DFT results

We ran HSE06 on r2SCAN geometries on an O atom (bonded to 4 In; 3.21 Å from the defect) at an O vacancy with one H 2.5 Å away (charge -1; as H on metal; the missing O was bonded to 4 In; the metals nearest to the vacant site are In at 1.9 Å, In at 2.0 Å, In at 2.0 Å, In at 2.4 Å and In at 3.7 Å) in a-InGaZnO (In:Ga:Zn = 4:1:1) (remark: such values missed their lab check; a learned potential made the glass; the structure isn't a minimum in HSE06; it may ionize in a larger cell; metals trap two of the electrons, and in HSE06 such forms are almost never as stable as charge +1; includes a lasting rearrangement of the glass) and found that its ¹⁷O quadrupolar coupling constant C_Q is -2.45 MHz.